Calculated properties

| compound | symmetry | system | theory | remark | result | measured |
|---|---|---|---|---|---|---|
| alpha-sodium metavanadate | - | - | r2SCAN+U | - | density 2.92 g/cm³ | density = 2.91 g/cm³ (α, monoclinic, single crystal, calculated from measured cell, X-ray density) |
| GdGa₂₃B₈N₃₂ | P1 | (012) surface plane | r2SCAN | may be polar | surface energy 1.8 J/m2 | - |
| K₂CaOsO₆ | Fm3̄m | v_O⁰ | r2SCAN | - | change of the net moment by a vacancy 0.98 μB | - |
| bismuthyl nitrate | Aem2 | (100) surface plane | r2SCAN+rVV10 | - | surface energy 0.2 J/m2 | - |